Relaxed structures from a DFT study of W at the coincidence interface of Rh(111) with Ta-terminated WC-type TaN(0001)

They can include metastable forms and reference structures, such as a clean host or a free molecule. Learned potentials proposed many of the starting structures, and made any amorphous part.

A periodic cell (N39Rh95Ta52W), relaxed in r2SCAN with the first 42 atoms held:
187
Lattice="10.7495 0 0 -5.3747 9.3093 0 -5.3747 3.1031 24.1894" pbc="T T T"
Rh 2.995 0.157 0.047
Rh 0.379 0.377 0.047
Rh -3.879 7.311 0.047
N 0.799 2.875 20.367
N 3.673 3.554 20.371
N -4.192 4.278 20.402
N -1.276 5.026 20.371
N 1.623 5.718 20.35
N -6.252 6.426 20.367
N -3.349 7.147 20.393
N -0.427 7.853 20.367
N 2.473 8.575 20.371
N -5.403 9.31 20.393
N -2.502 10.007 20.393
N 0.404 10.711 20.402
N -7.465 11.475 20.402
Ta 0.372 4.586 21.834
Ta 3.23 5.201 21.834
Ta 1.268 7.368 21.834
Ta -3.751 8.821 21.839
Ta 5.277 3.033 21.867
Ta -2.529 3.896 21.867
Ta -4.65 5.93 21.858
Ta -1.665 6.715 21.858
Ta -6.618 8.068 21.858
Ta -0.798 9.489 21.858
Ta -8.628 10.225 21.867
Ta -5.806 11.045 21.858
Ta -2.97 11.681 21.858
Rh 0.361 3.271 24.041
Rh 3.103 3.512 24.026
Rh -1.027 5.54 24.026
Rh 1.623 5.718 23.971
Rh -6.376 5.848 24.041
Rh 0.135 8.035 24.041
Rh -7.955 8.103 24.026
Rh -5.049 8.054 24.039
Rh -2.438 8.081 24.039
Rh -3.767 10.329 24.039
Rh -3.614 5.725 24.094
Rh -6.501 10.251 24.094
Rh -1.139 10.488 24.094
Rh 5.68 1.818 2.131
Rh 8.345 1.876 2.134
Rh 4.301 4.126 2.129
Rh -1.105 4.196 2.127
Rh 1.632 4.169 2.121
Rh 6.961 4.155 2.125
Rh 0.271 6.489 2.122
Rh 2.96 6.508 2.123
Rh 1.662 8.841 2.132
Rh 3 1.798 2.172
Rh 0.285 1.897 2.173
Rh -2.466 6.488 2.163
Rh 5.595 6.477 2.179
Rh -3.758 8.826 2.241
Rh -1.019 8.79 2.177
Rh 4.326 8.876 2.169
Rh -1.062 1.088 4.348
Rh 4.314 1.055 4.348
Rh 7.002 1.063 4.328
Rh -2.415 3.413 4.324
Rh 0.267 3.427 4.309
Rh 2.952 3.394 4.338
Rh 5.647 3.393 4.298
Rh -3.775 5.72 4.343
Rh -1.066 5.729 4.337
Rh 1.616 5.72 4.325
Rh 4.282 5.712 4.34
Rh -2.406 8.025 4.348
Rh 0.288 8.036 4.341
Rh 2.964 8.043 4.338
Rh 1.62 1.08 4.375
Rh -5.109 8.048 4.378
Rh -1.07 2.621 6.508
Rh 4.271 2.63 6.529
Rh 6.985 2.623 6.484
Rh 0.279 4.949 6.542
Rh 5.649 4.943 6.511
Rh -2.395 4.956 6.516
Rh 2.949 4.96 6.548
Rh -3.745 7.277 6.538
Rh -1.056 7.29 6.541
Rh -5.117 9.592 6.536
Rh 0.277 9.609 6.516
Rh 2.954 9.584 6.518
Rh 1.611 2.626 6.57
Rh 1.611 7.265 6.557
Rh 4.302 7.251 6.55
Rh -2.416 9.631 6.556
Rh 0.259 1.805 8.732
Rh 8.316 1.792 8.662
W 2.921 1.864 8.707
Rh 5.594 1.889 8.667
Rh -1.045 4.144 8.707
Rh 4.298 4.194 8.71
Rh 7.037 4.184 8.656
Rh -2.383 6.53 8.712
Rh 5.695 6.498 8.737
Rh -3.749 8.85 8.723
Rh 1.573 8.822 8.718
Rh 4.31 8.79 8.717
Rh -1.103 8.891 8.739
Rh 1.626 4.152 8.769
Rh 0.263 6.502 8.768
Rh 2.958 6.507 8.767
Rh -2.381 3.295 10.813
Rh 5.712 3.502 10.836
Rh 1.496 10.402 10.835
Rh 0.329 3.316 11.03
Rh 3.036 3.532 11.014
Rh -1.005 5.586 11.023
Rh -3.619 5.704 10.953
Rh 4.327 5.833 11.023
Rh -5.068 8.03 11.019
Rh 0.169 8.038 11.03
Rh -2.41 8.101 11.021
Rh 2.8 8.074 11.031
Rh -6.549 10.276 10.97
Rh -3.802 10.364 10.994
Rh -1.118 10.525 10.962
Rh 1.617 5.729 11.117
Ta -0.432 1.729 13.209
Ta 2.412 2.362 13.209
Ta 5.287 3.03 13.204
Ta -2.531 3.89 13.194
Ta 0.369 4.586 13.244
Ta 3.237 5.199 13.246
Ta -4.642 5.923 13.204
Ta -1.669 6.713 13.207
Ta 1.274 7.371 13.247
Ta -6.613 8.069 13.209
Ta -3.747 8.816 13.21
Ta -0.795 9.484 13.212
Ta 2.114 10.224 13.203
N -2.085 2.16 14.667
N 0.803 2.872 14.698
N 3.679 3.551 14.699
N -4.188 4.28 14.668
N -1.275 5.022 14.697
N 1.626 5.717 14.723
N 4.502 6.426 14.7
N -3.348 7.148 14.666
N -0.428 7.854 14.699
N 2.475 8.574 14.701
N -5.4 9.306 14.668
N -2.501 10.003 14.669
N 0.404 10.706 14.672
Ta 2.454 2.369 16.095
Ta 5.346 3.082 16.093
Ta -2.516 3.812 16.09
Ta 0.381 4.527 16.107
Ta 3.278 5.233 16.108
Ta -4.585 5.952 16.093
Ta -1.689 6.673 16.096
Ta 1.217 7.389 16.109
Ta -6.64 8.108 16.096
Ta -3.75 8.82 16.089
Ta -0.849 9.53 16.095
Ta 2.047 10.256 16.093
Ta -5.815 10.977 16.094
N 0.798 2.852 17.533
N 3.695 3.557 17.535
N -4.169 4.281 17.534
N -1.281 5.004 17.534
N 1.624 5.717 17.536
N -6.23 6.434 17.534
N -3.343 7.149 17.532
N -0.444 7.865 17.534
N 2.46 8.59 17.535
N -5.401 9.303 17.532
N -2.507 10.009 17.532
N 0.391 10.726 17.535
N -7.471 11.454 17.534
Ta 5.344 3.083 18.978
Ta -2.518 3.813 18.977
Ta 0.379 4.528 18.964
Ta 3.276 5.234 18.964
Ta -4.586 5.953 18.973
Ta -1.69 6.674 18.971
Ta 1.216 7.39 18.965
Ta -6.641 8.109 18.971
Ta -3.751 8.821 18.972
Ta -0.85 9.531 18.973
Ta -8.704 10.257 18.978
Ta -5.817 10.978 18.973
Ta -2.922 11.679 18.971

A periodic cell (N39Rh95Ta52W), relaxed in r2SCAN with the first 42 atoms held:
187
Lattice="10.7495 0 0 -5.3747 9.3093 0 -5.3747 3.1031 24.1894" pbc="T T T"
Rh 2.995 0.157 0.047
Rh 0.379 0.377 0.047
Rh -3.879 7.311 0.047
N 0.799 2.875 20.367
N 3.673 3.554 20.371
N -4.192 4.278 20.402
N -1.276 5.026 20.371
N 1.623 5.718 20.35
N -6.252 6.426 20.367
N -3.349 7.147 20.393
N -0.427 7.853 20.367
N 2.473 8.575 20.371
N -5.403 9.31 20.393
N -2.502 10.007 20.393
N 0.404 10.711 20.402
N -7.465 11.475 20.402
Ta 0.372 4.586 21.834
Ta 3.23 5.201 21.834
Ta 1.268 7.368 21.834
Ta -3.751 8.821 21.839
Ta 5.277 3.033 21.867
Ta -2.529 3.896 21.867
Ta -4.65 5.93 21.858
Ta -1.665 6.715 21.858
Ta -6.618 8.068 21.858
Ta -0.798 9.489 21.858
Ta -8.628 10.225 21.867
Ta -5.806 11.045 21.858
Ta -2.97 11.681 21.858
Rh 0.361 3.271 24.041
Rh 3.103 3.512 24.026
Rh -1.027 5.54 24.026
Rh 1.623 5.718 23.971
Rh -6.376 5.848 24.041
Rh 0.135 8.035 24.041
Rh -7.955 8.103 24.026
Rh -5.049 8.054 24.039
Rh -2.438 8.081 24.039
Rh -3.767 10.329 24.039
Rh -3.614 5.725 24.094
Rh -6.501 10.251 24.094
Rh -1.139 10.488 24.094
Rh 5.684 1.813 2.133
Rh 8.348 1.871 2.13
Rh 4.308 4.12 2.13
Rh -1.099 4.191 2.127
Rh 1.635 4.162 2.115
Rh 6.964 4.151 2.13
Rh 0.274 6.482 2.117
Rh 2.965 6.503 2.123
Rh 1.666 8.836 2.129
Rh 3.003 1.792 2.167
Rh 0.288 1.891 2.179
Rh -2.464 6.484 2.17
Rh 5.602 6.471 2.178
Rh -3.752 8.819 2.245
Rh -1.02 8.784 2.174
Rh 4.333 8.871 2.169
Rh 4.322 1.044 4.341
Rh -1.061 1.079 4.349
Rh 7.011 1.053 4.321
Rh -2.4 3.409 4.299
Rh 0.283 3.41 4.338
Rh 2.949 3.39 4.311
Rh 5.642 3.376 4.321
Rh -3.767 5.708 4.347
Rh -1.059 5.719 4.336
Rh 1.623 5.712 4.322
Rh 4.287 5.701 4.338
Rh 0.299 8.013 4.311
Rh 2.967 8.034 4.338
Rh 1.627 1.073 4.377
Rh -5.107 8.037 4.378
Rh -2.396 8.034 4.378
Rh -1.074 2.608 6.513
Rh 1.606 2.626 6.539
Rh 4.313 2.615 6.537
Rh 6.984 2.596 6.503
Rh -2.385 4.938 6.51
Rh 2.955 4.933 6.541
Rh 5.659 4.942 6.508
Rh 4.299 7.236 6.548
Rh -3.737 7.257 6.544
Rh -1.04 7.273 6.541
Rh 1.617 7.253 6.543
Rh -5.105 9.587 6.545
Rh -2.415 9.598 6.535
Rh 0.279 9.605 6.527
Rh 2.966 9.564 6.509
Rh 0.286 4.94 6.554
Rh 0.248 1.788 8.739
Rh 8.305 1.772 8.661
Rh 2.944 1.856 8.707
W 5.615 1.87 8.66
Rh -1.046 4.126 8.713
Rh 4.33 4.181 8.704
Rh 7.043 4.153 8.652
Rh -2.376 6.506 8.719
Rh 5.704 6.483 8.73
Rh -3.746 8.816 8.722
Rh 1.582 8.807 8.705
Rh 4.31 8.772 8.714
Rh -1.078 8.888 8.735
Rh 1.627 4.156 8.766
Rh 0.271 6.49 8.766
Rh 2.965 6.493 8.77
Rh -2.371 3.265 10.833
Rh 5.721 3.479 10.819
Rh 1.502 10.376 10.829
Rh 0.346 3.304 11.02
Rh 3.059 3.511 11.035
Rh -1.005 5.568 11.026
Rh -3.613 5.676 10.965
Rh 4.347 5.808 11.011
Rh -5.06 8.011 11.013
Rh 0.175 8.025 11.028
Rh 2.812 8.049 11.027
Rh -2.406 8.083 11.016
Rh -6.535 10.249 10.97
Rh -3.789 10.35 11.012
Rh -1.124 10.502 10.955
Rh 1.621 5.713 11.114
Ta -0.436 1.732 13.206
Ta 2.405 2.369 13.212
Ta 5.283 3.021 13.205
Ta -2.537 3.894 13.2
Ta 0.367 4.585 13.243
Ta 3.236 5.197 13.241
Ta -4.645 5.933 13.205
Ta -1.667 6.715 13.208
Ta 1.273 7.373 13.245
Ta -6.617 8.078 13.208
Ta -3.748 8.825 13.207
Ta -0.795 9.491 13.213
Ta 2.119 10.236 13.213
N -2.088 2.164 14.671
N 0.8 2.875 14.7
N 3.676 3.555 14.697
N -4.191 4.284 14.671
N -1.276 5.025 14.698
N 1.624 5.719 14.72
N 4.5 6.43 14.698
N -3.347 7.15 14.667
N -0.426 7.856 14.7
N 2.473 8.579 14.699
N -5.401 9.312 14.667
N -2.504 10.006 14.67
N 0.4 10.71 14.676
Ta 2.453 2.371 16.097
Ta 5.344 3.085 16.093
Ta -2.518 3.815 16.092
Ta 0.379 4.529 16.107
Ta 3.276 5.237 16.106
Ta -4.586 5.955 16.093
Ta -1.69 6.675 16.096
Ta 1.216 7.391 16.108
Ta -6.641 8.111 16.096
Ta -3.751 8.822 16.088
Ta -0.85 9.532 16.096
Ta 2.046 10.259 16.094
Ta -5.816 10.98 16.094
N 0.797 2.854 17.534
N 3.695 3.559 17.535
N -4.17 4.283 17.534
N -1.282 5.006 17.534
N 1.624 5.719 17.536
N -6.231 6.436 17.533
N -3.344 7.151 17.532
N -0.444 7.867 17.534
N 2.459 8.592 17.535
N -5.402 9.305 17.532
N -2.507 10.01 17.532
N 0.39 10.728 17.536
N -7.472 11.455 17.535
Ta 5.344 3.084 18.978
Ta -2.519 3.814 18.978
Ta 0.379 4.529 18.964
Ta 3.275 5.235 18.964
Ta -4.587 5.954 18.973
Ta -1.69 6.675 18.971
Ta 1.216 7.391 18.965
Ta -6.641 8.11 18.971
Ta -3.751 8.821 18.972
Ta -0.85 9.532 18.974
Ta -8.704 10.258 18.979
Ta -5.817 10.979 18.973
Ta -2.923 11.68 18.971

A periodic cell (N39Rh95Ta52W), relaxed in r2SCAN with the first 42 atoms held:
187
Lattice="10.7495 0 0 -5.3747 9.3093 0 -5.3747 3.1031 24.1894" pbc="T T T"
Rh 2.995 0.157 0.047
Rh 0.379 0.377 0.047
Rh -3.879 7.311 0.047
N 0.799 2.875 20.367
N 3.673 3.554 20.371
N -4.192 4.278 20.402
N -1.276 5.026 20.371
N 1.623 5.718 20.35
N -6.252 6.426 20.367
N -3.349 7.147 20.393
N -0.427 7.853 20.367
N 2.473 8.575 20.371
N -5.403 9.31 20.393
N -2.502 10.007 20.393
N 0.404 10.711 20.402
N -7.465 11.475 20.402
Ta 0.372 4.586 21.834
Ta 3.23 5.201 21.834
Ta 1.268 7.368 21.834
Ta -3.751 8.821 21.839
Ta 5.277 3.033 21.867
Ta -2.529 3.896 21.867
Ta -4.65 5.93 21.858
Ta -1.665 6.715 21.858
Ta -6.618 8.068 21.858
Ta -0.798 9.489 21.858
Ta -8.628 10.225 21.867
Ta -5.806 11.045 21.858
Ta -2.97 11.681 21.858
Rh 0.361 3.271 24.041
Rh 3.103 3.512 24.026
Rh -1.027 5.54 24.026
Rh 1.623 5.718 23.971
Rh -6.376 5.848 24.041
Rh 0.135 8.035 24.041
Rh -7.955 8.103 24.026
Rh -5.049 8.054 24.039
Rh -2.438 8.081 24.039
Rh -3.767 10.329 24.039
Rh -3.614 5.725 24.094
Rh -6.501 10.251 24.094
Rh -1.139 10.488 24.094
Rh 5.666 1.814 2.13
Rh 8.33 1.874 2.129
Rh 4.288 4.122 2.129
Rh -1.117 4.191 2.136
Rh 1.618 4.164 2.12
Rh 6.945 4.152 2.126
Rh 0.259 6.482 2.115
Rh 2.946 6.504 2.122
Rh 1.649 8.837 2.131
Rh 2.985 1.794 2.17
Rh 0.27 1.893 2.175
Rh -2.48 6.484 2.164
Rh 5.583 6.473 2.174
Rh -3.769 8.82 2.241
Rh -1.034 8.783 2.177
Rh 4.314 8.875 2.166
Rh 4.295 1.046 4.343
Rh -1.09 1.075 4.347
Rh 6.982 1.051 4.321
Rh -2.438 3.403 4.312
Rh 0.25 3.414 4.327
Rh 2.931 3.389 4.333
Rh 5.613 3.381 4.316
Rh -3.8 5.714 4.34
Rh -1.088 5.721 4.325
Rh 1.596 5.718 4.32
Rh 4.259 5.709 4.333
Rh 0.273 8.028 4.332
Rh 2.942 8.038 4.338
Rh 1.596 1.071 4.37
Rh -5.135 8.041 4.372
Rh -2.427 8.034 4.368
Rh -1.11 2.609 6.511
Rh 1.553 2.633 6.514
Rh 4.254 2.628 6.499
Rh 6.971 2.618 6.463
Rh -2.424 4.944 6.501
Rh 0.244 4.941 6.545
Rh 2.912 4.947 6.544
Rh 5.62 4.941 6.507
Rh 4.267 7.247 6.544
Rh -3.775 7.264 6.534
Rh -1.078 7.254 6.51
Rh -5.141 9.589 6.536
Rh -2.444 9.601 6.529
Rh 0.24 9.596 6.516
Rh 2.92 9.572 6.52
Rh 1.58 7.26 6.555
Rh 6.998 4.175 8.647
Rh 0.196 1.797 8.723
Rh 8.261 1.778 8.671
Rh 2.879 1.865 8.704
Rh 5.565 1.88 8.659
Rh -1.1 4.125 8.717
Rh 4.264 4.221 8.689
Rh -2.419 6.513 8.712
Rh 5.663 6.494 8.734
Rh -3.805 8.817 8.712
Rh 1.544 8.814 8.731
Rh 4.267 8.788 8.726
Rh -1.134 8.855 8.746
Rh 1.564 4.162 8.759
Rh 0.224 6.491 8.763
Rh 2.916 6.503 8.776
Rh -2.469 3.27 10.826
Rh 5.637 3.477 10.792
W -1.217 10.501 10.782
Rh -3.671 5.681 10.949
Rh 1.341 10.358 10.91
Rh 0.254 3.312 11.011
Rh 2.997 3.49 11.014
Rh -1.063 5.565 11.026
Rh 4.291 5.821 11.011
Rh -5.107 8.03 11.008
Rh -2.451 8.111 11.017
Rh 2.757 8.072 11.048
Rh -6.606 10.267 10.981
Rh -3.83 10.377 10.997
Rh 1.569 5.73 11.119
Rh 0.11 7.975 11.058
Ta -0.41 1.717 13.207
Ta 2.426 2.356 13.216
Ta 5.327 3.027 13.191
Ta -2.497 3.905 13.194
Ta 0.379 4.586 13.24
Ta 3.249 5.192 13.241
Ta -4.63 5.943 13.204
Ta -1.641 6.736 13.211
Ta -6.599 8.07 13.211
Ta -3.727 8.824 13.209
Ta -0.749 9.488 13.236
Ta 2.165 10.232 13.224
Ta 1.293 7.371 13.253
N -2.062 2.166 14.674
N 0.819 2.872 14.698
N 3.698 3.546 14.688
N -4.167 4.285 14.661
N -1.256 5.029 14.701
N 1.64 5.716 14.723
N 4.514 6.425 14.7
N -3.333 7.152 14.669
N -0.407 7.847 14.706
N 2.492 8.581 14.707
N -5.385 9.306 14.671
N -2.484 10.002 14.67
N 0.435 10.716 14.677
Ta 2.469 2.369 16.097
Ta 5.362 3.084 16.089
Ta -2.501 3.817 16.09
Ta 0.395 4.529 16.107
Ta 3.291 5.234 16.106
Ta -4.572 5.954 16.092
Ta -1.677 6.675 16.098
Ta 1.231 7.391 16.112
Ta -6.627 8.108 16.099
Ta -3.737 8.821 16.09
Ta -0.834 9.533 16.099
Ta 2.063 10.259 16.1
Ta -5.8 10.979 16.095
N 0.808 2.853 17.534
N 3.706 3.558 17.533
N -4.16 4.282 17.533
N -1.272 5.005 17.535
N 1.634 5.717 17.536
N -6.221 6.434 17.534
N -3.335 7.15 17.532
N -0.435 7.867 17.536
N 2.47 8.591 17.538
N -5.392 9.304 17.533
N -2.496 10.009 17.534
N 0.4 10.729 17.537
N -7.461 11.456 17.536
Ta 5.349 3.084 18.978
Ta -2.513 3.814 18.978
Ta 0.384 4.529 18.964
Ta 3.281 5.234 18.964
Ta -4.582 5.953 18.973
Ta -1.686 6.674 18.972
Ta 1.221 7.39 18.966
Ta -6.636 8.11 18.972
Ta -3.746 8.821 18.972
Ta -0.845 9.532 18.975
Ta -8.699 10.258 18.98
Ta -5.811 10.979 18.973
Ta -2.917 11.68 18.971

A slab (N39Rh95Ta52W, net moment 3.9 μB), relaxed in r2SCAN with the first 42 atoms held:
187
Lattice="10.7495 0 0 -5.3747 9.3093 0 0 0 34.85" pbc="T T F"
N 0.803 2.876 13.643
N 3.677 3.555 13.647
N -1.272 5.027 13.647
N 1.627 5.719 13.626
N 4.501 6.427 13.643
N -0.423 7.855 13.643
N 2.477 8.576 13.647
N 10.725 0.002 13.669
N 2.876 0.699 13.669
N 5.783 1.403 13.678
N 8.663 2.167 13.678
N 6.561 4.279 13.678
N -3.345 7.148 13.669
Ta 4.581 0.181 15.133
Ta 7.5 0.917 15.143
Ta -0.427 1.738 15.133
Ta 2.408 2.373 15.134
Ta 5.281 3.034 15.143
Ta 8.224 3.897 15.143
Ta 0.376 4.587 15.11
Ta 3.234 5.202 15.11
Ta 6.103 5.931 15.133
Ta -1.661 6.716 15.134
Ta 1.272 7.369 15.11
Ta 4.135 8.069 15.134
Ta -3.747 8.822 15.115
Rh 1.627 5.719 17.247
Rh 1.612 1.021 17.314
Rh 0.365 3.272 17.317
Rh 3.107 3.513 17.302
Rh -1.023 5.542 17.302
Rh 4.377 5.85 17.317
Rh 0.139 8.036 17.317
Rh -2.434 8.082 17.314
Rh 2.798 8.104 17.302
Rh 5.704 8.055 17.314
Rh 9.627 0.943 17.37
Rh 4.24 1.18 17.37
Rh 7.139 5.726 17.37
Rh 6.875 1.106 17.512
Rh 8.373 3.261 17.512
Rh 5.757 3.482 17.512
Ta 4.521 0.229 6.504
Ta 7.415 0.946 6.505
Ta -0.44 1.661 6.504
Ta 2.454 2.376 6.503
Ta 5.349 3.093 6.505
Ta 8.241 3.809 6.505
Ta 0.386 4.525 6.5
Ta 3.281 5.241 6.5
Ta 6.175 5.957 6.504
Ta -1.681 6.674 6.503
Ta 1.214 7.391 6.5
Ta 4.108 8.107 6.503
Ta -3.748 8.822 6.505
N 2.868 0.705 7.97
N 5.762 1.422 7.971
N 8.656 2.139 7.971
N 0.8 2.854 7.968
N 3.695 3.569 7.968
N 6.588 4.287 7.971
N -1.269 5.003 7.968
N 1.627 5.719 7.964
N 4.522 6.436 7.968
N -3.335 7.152 7.97
N -0.441 7.868 7.968
N 2.455 8.585 7.968
N 5.349 9.301 7.97
Ta 4.522 0.228 9.37
Ta 7.417 0.946 9.371
Ta -0.44 1.663 9.37
Ta 2.455 2.376 9.367
Ta 5.348 3.092 9.371
Ta 8.241 3.81 9.371
Ta 0.386 4.526 9.363
Ta 3.281 5.241 9.363
Ta 6.174 5.958 9.37
Ta -1.682 6.674 9.367
Ta 1.215 7.391 9.363
Ta 4.109 8.107 9.367
Ta -3.748 8.822 9.37
N 2.87 0.704 10.811
N 5.765 1.421 10.813
N 8.655 2.143 10.812
N 0.8 2.855 10.804
N 3.696 3.566 10.805
N 6.585 4.285 10.813
N -1.272 5.005 10.805
N 1.627 5.719 10.796
N 4.521 6.435 10.804
N -3.337 7.151 10.811
N -0.44 7.867 10.804
N 2.458 8.588 10.805
N 5.349 9.303 10.81
Ta 2.456 2.373 12.246
Ta 0.384 4.53 12.235
Ta 3.279 5.237 12.235
Ta -1.685 6.675 12.246
Ta 1.219 7.391 12.235
Ta 4.111 8.11 12.246
Ta 4.528 0.224 12.25
Ta 7.423 0.948 12.256
Ta -0.439 1.67 12.25
Ta 5.347 3.086 12.256
Ta 8.236 3.815 12.256
Ta 6.167 5.955 12.25
Ta -3.748 8.822 12.251
Rh 0.277 0.277 19.593
Rh 2.966 0.302 19.591
Rh 5.602 0.266 19.637
Rh 8.292 0.278 19.63
Rh -1.009 2.578 19.636
Rh 1.669 2.634 19.603
Rh 4.334 2.671 19.63
Rh -2.364 4.902 19.63
Rh 0.315 4.92 19.601
Rh 2.977 4.982 19.601
Rh 5.669 5.006 19.637
Rh -1.063 7.228 19.604
Rh -3.731 7.271 19.592
Rh 1.593 7.257 19.601
Rh 4.28 7.298 19.603
Rh 7.004 2.617 19.705
Rh 0.302 1.829 21.804
Rh 2.983 1.846 21.805
Rh 5.652 1.844 21.832
Rh 8.349 1.832 21.831
Rh -1.028 4.152 21.792
Rh 1.646 4.165 21.806
Rh 4.316 4.201 21.791
Rh 7.012 4.174 21.831
Rh -2.401 6.485 21.806
Rh 0.275 6.483 21.807
Rh 2.968 6.511 21.806
Rh 5.663 6.516 21.804
Rh -3.745 8.823 21.793
Rh -1.076 8.815 21.805
Rh 1.602 8.806 21.792
Rh 4.307 8.828 21.805
Rh 1.635 1.069 24.017
Rh 4.314 1.059 24.008
Rh 7.005 1.077 24.019
Rh 9.702 1.064 24.008
Rh 0.291 3.394 24.012
Rh 2.981 3.395 24.01
Rh 5.674 3.388 24.021
Rh 8.342 3.386 24.018
Rh -1.056 5.714 24.011
Rh 1.632 5.72 24.007
Rh 4.317 5.722 24.012
Rh 7.003 5.728 24.008
Rh -2.399 8.043 24.018
Rh 0.287 8.045 24.012
Rh 5.658 8.049 24.017
Rh 2.97 8.051 24.011
Rh 0.282 0.294 26.19
Rh 2.979 0.291 26.191
Rh 5.674 0.314 26.187
Rh 8.335 0.315 26.187
Rh -1.085 2.618 26.187
Rh 1.632 2.619 26.188
Rh 4.346 2.615 26.186
Rh -2.416 4.921 26.186
Rh 0.283 4.941 26.192
Rh 2.98 4.942 26.191
Rh 5.676 4.921 26.186
Rh -3.746 7.267 26.191
Rh -1.057 7.269 26.188
Rh 1.629 7.277 26.192
Rh 4.315 7.273 26.187
W 7.006 2.617 26.275
Rh 0.302 1.842 28.337
Rh 2.972 1.839 28.338
Rh 1.637 4.163 28.333
Rh -2.396 6.503 28.337
Rh 0.286 6.498 28.333
Rh 2.982 6.499 28.334
Rh 5.659 6.506 28.338
Rh -3.741 8.824 28.337
Rh -1.059 8.813 28.338
Rh 4.327 8.819 28.338
Rh 5.675 1.845 28.366
Rh 8.345 1.847 28.366
Rh -1.054 4.168 28.351
Rh 4.325 4.168 28.352
Rh 7.008 4.159 28.366
Rh 1.633 8.825 28.352
